Simulation summary

When lanthanum gallium germanide (LaGaGe) [P6/mmm, No. 191] is calculated with MS2, the density of states within about 0.2 eV of the Fermi energy is 0.275 states/eV per atom.
When AlZrIn6 intermetallic [P4/mmm, No. 123] (lattice parameters set to MgZrIn6 values) is calculated with DFT-LDA, the density of states within about 0.2 eV of the Fermi energy is 0.351 states/eV per atom.
We ran DFT (PBEsol) on Mg2NiAg [Fm-3m] and found that its density of states within about 0.2 eV of the Fermi energy is 0.429 states/eV per atom, its Fermi-surface average of vF is 7.931 10⁵ m/s, its arithmetic mean of the Voigt and Reuss shear moduli is 31.83 GPa, its E_Hill is 84.77 GPa, its second-order elastic constant C11 is 99.74 GPa and its second-order elastic constant C12 is 75.83 GPa.
When Mg2NiAu [Fm-3m] (on the lattice of Mg2NiCu) is calculated with DFT-LDA, the density of states within about 0.2 eV of the Fermi energy is 0.372 states/eV per atom, the Fermi-surface average of vF is 8.901 10⁵ m/s and the max. atomic spin moment ms is 0.000 μB.
We ran PBEsol+SOC on Pt5Tl intermetallic [Cmmm, No. 65] and found that its density of states within about 0.2 eV of the Fermi energy is 0.934 states/eV per atom.
When ZrPtPd2 [Cmcm] is calculated with SOGGA, the density of states within about 0.2 eV of the Fermi energy is 0.265 states/eV per atom.
When HfWSe2Te2 [P-6m2, No. 187] is calculated with optB88-vdW, the density of states within about 0.2 eV of the Fermi energy is 0.394 states/eV per atom.
We ran r2SCAN meta-GGA on Ca4ZnIn intermetallic [P4/mmm, No. 123] and found that its density of states within about 0.2 eV of the Fermi energy is 0.687 states/eV per atom, its orientationally averaged unscreened plasma frequency is 4.236 eV, its in-plane Drude plasma frequency is 4.288 eV, its Drude plasma energy ħω_p along the c axis is 4.128 eV, its directionally averaged resistivity–mean free path product is 16.28 10⁻¹⁶ Ω m² and its (ρλ)_ab is 16.54 10⁻¹⁶ Ω m².
We ran SCAN+rVV10 on Al4P3As [R-3m, No. 166] and found that its density of states within about 0.2 eV of the Fermi energy is 0.237 states/eV per atom.
We ran HSE06 hybrid DFT on lithium barium niobium oxide (LiBa2NbO6) [Fm-3m, No. 225] (remark: doubtful: a missing or small moment may come from starting with too little spin, or none) and found that its density of states within about 0.2 eV of the Fermi energy is 0.874 states/eV per atom.
We ran DFT (PBEsol) on Ga3AlP2Sb2 [P3m1] and found that its density of states within about 0.2 eV of the Fermi energy is 0.070 states/eV per atom.
We ran TM on barium scandium tin oxide (Ba2ScSnO6) [Fm-3m, No. 225] and found that its density of states within about 0.2 eV of the Fermi energy is 0.787 states/eV per atom.
When WFe2 [Fd-3m] is calculated with r2SCAN meta-GGA, the density of states within about 0.2 eV of the Fermi energy is 0.953 states/eV per atom, the electron spin polarization in an energy window around EF is 7.32 % and the max. atomic spin moment ms is 2.546 μB.
We ran HSE12s on Ti4SbN2S [P-6m2, No. 187] and found that its density of states within about 0.2 eV of the Fermi energy is 0.352 states/eV per atom.
When PbGe3C2 [P3m1, No. 156] (at p = 5 GPa) is calculated with DFT-LDA (remark: doubtful), the density of states within about 0.2 eV of the Fermi energy is 0.140 states/eV per atom.
When Ba2Co2Zn intermetallic [R-3m, No. 166] is calculated with HSEsol, the density of states within about 0.2 eV of the Fermi energy is 0.542 states/eV per atom, the electron spin polarization in an energy window around EF is 25.24 % and the max. atomic spin moment ms is 1.934 μB.
When Zr3ZnPtNiAl3 [P-6, No. 174] is calculated with SCAN+rVV10 (remark: doubtful: the average over energy may be far from the value at the Fermi level itself, and can even change the other way), the density of states within about 0.2 eV of the Fermi energy is 0.406 states/eV per atom.
We ran DFT (PBEsol) on Sn2CSi [P-6m2, No. 187] and found that its density of states within about 0.2 eV of the Fermi energy is 0.191 states/eV per atom.
We ran WC on V4CoAg intermetallic [P4/mmm, No. 123] and found that its density of states within about 0.2 eV of the Fermi energy is 1.129 states/eV per atom.
We ran DFT-LDA on Ti2Pd2Ni2InAl [P-4m2] (on the lattice of Ti2Pd2Au2InAl) and found that its density of states within about 0.2 eV of the Fermi energy is 0.888 states/eV per atom.
We ran r2SCAN meta-GGA on La2Ru2GeSi [P4mm, No. 99] (at p = 2 GPa) and found that its density of states within about 0.2 eV of the Fermi energy is 0.733 states/eV per atom.
When IrIn6 [P4/mmm] (+3% biaxial strain in the (110) plane) is calculated with OFR2, the density of states within about 0.2 eV of the Fermi energy is 0.479 states/eV per atom.
We ran DFT (PBEsol) on Ir3Zn [P-6m2] and found that its density of states within about 0.2 eV of the Fermi energy is 0.920 states/eV per atom, its Fermi-surface average of vF is 4.153 10⁵ m/s, its arithmetic mean of the Voigt and Reuss shear moduli is 138.1 GPa, its E_Hill is 359.5 GPa, its second-order elastic constant C11 is 541.7 GPa and its second-order elastic constant C12 is 180.9 GPa.
We ran HSE12 on rhombohedral Bi (+1.6% biaxial strain parallel to (11-20)) and found that its density of states within about 0.2 eV of the Fermi energy is 0.043 states/eV per atom.
We ran HISS on MoAl5 intermetallic [P-62m, No. 189] and found that its density of states within about 0.2 eV of the Fermi energy is 0.405 states/eV per atom.
We ran vdW-DF3-opt1 on CuInSn intermetallic [P4/nmm, No. 129] and found that its density of states within about 0.2 eV of the Fermi energy is 0.390 states/eV per atom.
When Mg2ZrIn [P4/mmm] is calculated with HISS, the density of states within about 0.2 eV of the Fermi energy is 0.458 states/eV per atom.
We ran HSE06 hybrid DFT on LaScGa2 [P4/mmm] and found that its density of states within about 0.2 eV of the Fermi energy is 0.442 states/eV per atom and its Fermi-surface average of vF is 5.129 10⁵ m/s.
When Ag2In intermetallic [Cmcm, No. 63] is calculated with r²SCAN+rVV10, the density of states within about 0.2 eV of the Fermi energy is 0.260 states/eV per atom.
When TaCr2 intermetallic [Fd-3m, No. 227] (-2% [111] uniaxial strain) is calculated with BEEF-vdW, the density of states within about 0.2 eV of the Fermi energy is 1.032 states/eV per atom, the total energy per atom referenced to zero strain is 4.126 meV atom⁻¹ and the σ (uniaxial, tension positive) is -4.748 GPa.
When eta-AuSn4 [Ccce] (+1.6% uniaxial strain along [100], other dimensions held) is calculated with r2SCAN meta-GGA, the density of states within about 0.2 eV of the Fermi energy is 0.419 states/eV per atom and the σ (uniaxial, tension positive) is 1.421 GPa.
We ran HSE06 hybrid DFT on cobalt hafnium silicide (Co2HfSi2) [I4/mmm, No. 139] (biaxially strained by +3% in the (100) plane, cell otherwise fixed) and found that its density of states within about 0.2 eV of the Fermi energy is 0.301 states/eV per atom, its total energy per atom referenced to zero strain is 33.26 meV atom⁻¹ and its average in-plane stress (tensile positive) is 12.88 GPa.